Calculated properties

Within r²SCAN, tetragonal Ba₂MgSi₂O₇ is found to have a hole effective mass in the ab plane of 17 m_e and an effective hole mass along the crystallographic c axis of 4.4 m_e. AgSn₃Te₄ (space group I4/mmm, tetragonal) was studied in r2SCAN+rVV10, where its L* value equals 85, its a* coordinate in CIELAB color space equals 0.00, its b* value equals 1 and its CIELAB chroma equals 1. CaMg5(CO3)(PO4)3(OH) (space group P-1) was studied in r2SCAN+rVV10, where its average Bader volume per Ca atom equals 11.9 Å3, its average Bader volume per Mg atom equals 4.7 Å3, its average Bader volume per H atom equals 2.1 Å3, its average Bader volume per C atom equals 3.0 Å3, its average Bader volume per P atom equals 2.7 Å3 and its average Bader volume per O atom equals 14.7 Å3. Within r²SCAN, Zr₂Ni₉Zn (space group P4/mmm, tetragonal) is found to have a partial DOS of Zr 4d states at EF per eV and Zr atom of 0.22, a partial DOS of Ni 3d states at EF per eV and Ni atom of 0.40 and a partial DOS of Zn 3d states at EF per eV and Zn atom of 0.014. K₃Pm₂SmO₆ (space group C2/m, monoclinic) was studied in r2SCAN shifted to the HSE06 gap (remark: 4f levels left out), where its E_onset (direct absorption, α = 1/μm) equals 5.34 eV, its theoretical optical absorption onset relative to Eg equals 0.11 eV, its E_onset (direct absorption, α = 10/μm) equals 5.56 eV, its direct-transition absorption coefficient α(589 nm) equals 0.00 per μm and its ideal solar cell efficiency for a 0.5 μm thick absorber with direct absorption only equals 0.0 %. Within r²SCAN, BaMgAg (space group Pnma) is found to have a resistivity–mean free path product along the worst axis of 34.1 ×10⁻¹⁶ Ω m². YbAu₂In (space group Fm-3m, cubic) was studied in r²SCAN, where its L* value equals 93, its a* coordinate in CIELAB color space equals -2, its b* value equals 7 and its CIELAB chroma equals 7. Sr₂PtCu₃Ge₄ (space group P-4m2, tetragonal) was studied in r²SCAN, where its resistivity–mean free path product along the worst axis equals 29.2 ×10⁻¹⁶ Ω m². Within r²SCAN, LaScZnAl (space group F-43m) is found to have a minimum La–Zn interatomic distance of 3.11 angstrom, a minimum Sc–Al interatomic distance of 3.11 angstrom and a minimum Sc–Zn interatomic distance of 3.11 angstrom. Mg₆AuZn₂ (space group P-3m1, trigonal) was studied in r²SCAN, where its density of states at the Fermi level equals 0.28 per eV per atom. Mg₂GaPN₄ (space group Pmn2₁, orthorhombic) was studied in r²SCAN, where its average Bader volume per Mg atom equals 5.1 Å3, its average Bader volume per Ga atom equals 9.6 Å3, its average Bader volume per P atom equals 3.6 Å3 and its average Bader volume per N atom equals 16.1 Å3. Sc₃CuAu₂Zn₃ (space group P-62m, hexagonal) was studied in r²SCAN, where its shear modulus of elasticity equals 36.1 GPa, its tensile modulus equals 97.3 GPa, its Poisson's ratio (μ) equals 0.35, its ρ_calc equals 8.36 g cm⁻³, its K equals 106 GPa and its Ranganathan–Ostoja-Starzewski anisotropy index equals 1.6.